Simulation summary

AlGa6P6As (R3m), at 3 gigapascals by HSE → computed band gap 1.9 eV
Al5PSb4 (R3m), (0001) plane strained biaxially by +1.5% by HSE → strain normal to the (0001) plane -0.753 %
BiCuRb2Cs3Sb (R3m) by PET-OMat-S (machine-learned potential) → energy of formation -0.3 eV per atom
Ag3Ir2 (R-3m) by SevenNet-l3i5 (machine-learned potential) → bulk modulus 152 GPa
C7H5I2NO2 (P-1) by r2SCAN+D3(BJ) → hole mass (harmonic mean over directions) 2.076 m_e
CrB-type niobium monoboride (Cmcm), uniaxially strained by +2% along [100] by r²SCAN → longest distance from Nb to its first shell of neighbours 2.583 Å, mean transverse strain -0.449 %
TiSi2O6 (C2), uniaxially strained by +3.6% along [010] by r²SCAN → longest distance from O to its first shell of neighbours 1.808 Å
CCl3F3Si (C2/m) by LDA (remark: doubtful) → hole mass (harmonic mean over directions) 2.952 m_e